Crystal; System; Theory; Remark; Base-10 logarithm of the uptake rate on Cu(111) relative to ZrO2 at 150 °C; Base-10 logarithm of the uptake rate on Cu(111) relative to ZrO2 at 250 °C; Base-10 logarithm of the uptake rate on Cu(111) relative to ZrO2 at 350 °C
bare Cu(111) surface against a hydroxylated ZrO2(-111) surface of the monoclinic phase, with 4.5 bridging OH per nm²; initial uptake of Hf(NO3)4 with no inhibitor, precursor pressure at the surface 10 Pa; transition-state theory on r²SCAN+rVV10 (no better than guessing on published processes); "this method missed its lab check on sticking probabilities; first steps on ideal surfaces, not a film's selectivity; this approach missed its lab check on selectivity; uptake on Cu(111) may be too high; uptake on ZrO2 may be too high"; 0.0; 0.0; 0.0